Computed values

ZrO$_2$ (zirconia) (P4$_2$/nmc), vanadium substitutional on Zr, μ$_i$ = μ$_i$(pure element) for every species | rev-vdW-DF2 with HSE06 band edges (remark: not checked against measurements) | defect formation enthalpy with the Fermi energy at midgap: 3.66 eV | thermodynamically stable charge state at E$_F$ = E$_{VBM}$ + E$_g$/2: 1 e
dried amorphous SiO2, with strained, exposed Si and 1.4 free OH per nm², reaction O-H* + AsH3 → O-AsH2* + H2, 1.45 nm² cell | ωB97M-V//r2SCAN+rVV10 (remark: r2SCAN+rVV10 missed its lab check on barriers; one patch of a glass that a learned potential made; the slab has a lower form) | transition-state energy relative to the adsorbed state: 2.61 eV | apparent barrier (transition state vs. separated reactants): 2.25 eV